Simulation summary

Calculations on a surface Ta atom (bonded to 3 N; level with the surface's top heavy atom; one of 12 alike) of bare θ-TaN(0001), ending in Ta with PBEsol ΔSCF on r2SCAN+rVV10 geometries (remark: its lab check passed, but had no case like this; its calibration, in a metal, may not carry over) yield a Ta 4f7/2 binding energy (referenced to the Fermi level, calibrated to one measured line) of 22.58 eV.